The ligand transfer F* + HfCl4 → Cl* + HfFCl3, which hands Cl to a top Zn atom (originally bonded to 4 F and 1 O) on fluorinated wurtzite ZnO(10-10), with 11.9 F per nm² (1.34 nm² cell) was studied in r2SCAN+rVV10 (remark: the surface is metastable, as it has a lower form), where its length of the new Cl-Zn bond in the product equals 2.29 Å.